Simulation summary

## rutile-type ZrO2 (P42/mnm), -2.4% biaxial strain in the (100) plane
DFT-PBE results
energy relative to the unstrained structure: 13.91 meV atom⁻¹
mean in-plane stress σ∥ (positive = tensile): -6.912 GPa